Calculated properties

CaCoNiB$_2$ (I-4m2, no. 119) by r²SCAN => reflectivity (450 nm) 37 %, reflectivity (550 nm) 49 %, reflectivity (633 nm) 49 %, reflectivity (650 nm) 51 %
Mn2Pd3Pt7 (Fmmm) by r²SCAN => N(E$_F$) including spin-orbit coupling 1.06 per eV per atom
CsRbCo2Cl6 (C2/c) by r²SCAN+U+rVV10 => Weiss temperature θ$_W$ -37 K
Ba$_4$GaI$_2$Br (P2/m, no. 10) by r²SCAN+rVV10 => CIE L* 53, CIE a* 0.00, CIELAB b* 8, CIELAB chroma C* 8
YbBi2O4Br (P4/mmm) by r²SCAN => CBM effective mass 32.00 m₀
ZnGa$_2$TeS$_3$ (P1, no. 1) by r²SCAN => elastic stiffness constant C$_{24}$ -7.8 GPa, elastic stiffness constant C$_{25}$ 0.1 GPa, elastic stiffness constant C$_{26}$ 3.9 GPa, elastic stiffness constant C$_{34}$ -7.2 GPa, elastic stiffness constant C$_{35}$ -6.6 GPa, elastic stiffness constant C$_{36}$ -0.4 GPa
CaNiAs (P63/mmc) by r²SCAN => avg. spin mag. moment per Ni (own + induced) 0.22 Bohr magnetons
Y$_8$ZnGe$_3$Te$_4$ (R-3m, no. 166) by r²SCAN+rVV10 => absolute local spin moment on Zn including SOC 0.29 Bohr magnetons